gas-phase dissociative ionization e⁻ + Hf(OMe)4(PH3) → Hf(OMe)3(PH3)⁺ + OCH3 + 2 e⁻ / ωB97M-V//ωB97X-D3(BJ) (remark: not checked against measurements) / 0 K thermochemical limit for the reaction 9.49 eV
the gas-phase protolysis Co(acac)2 + N2H4 → Co(NH2NH)(acac) + Hacac, Hacac: acetylacetone (enol), acac: acetylacetonate / ωB97X-D3(BJ) / newly formed H–O bond distance in product 2 1.01 Å / BO_Mayer(H–O) of the new bond in product 2 0.86
free-standing (101) slab of polar orthorhombic (Pca21) HfO2 with 4 cation layers, P along c, adsorption of 1 OH⁻ on the P+ surface and 1 H⁺ on the P− surface per 36 Å² / r2SCAN+rVV10 (remark: not checked against measurements) / σ_surf along the 5.01 Å cell vector (tension-positive convention) 0.08 N/m / surface stress τ transverse to the 5.01 Å unit-cell edge (τ > 0 tensile) 5.06 N/m / absolute off-diagonal component of the surface stress tensor, with one axis along the 5.01 Å cell edge 1.65 N/m
(001)-oriented LaNiO3/P4mm-KNbO3/LaNiO3 heterostructure with NiO2-terminated electrodes under short-circuit boundary conditions, 17 cation layers, KO-terminated, cubic perovskite LaNiO3 strained to match the film, abrupt interfaces, single domain / spin-polarized r2SCAN+rVV10 on geometries relaxed without spin (remark: the same calculation in r2SCAN+rVV10 missed its lab check; sensitive to spin; carriers spilled into the film in r2SCAN+rVV10, so barriers and fields reflect a pinned band edge, not the interface; includes any change in the interface's bonding) / Δφ_Bn on switching P from pointing toward the electrode to pointing away from it 0.40 eV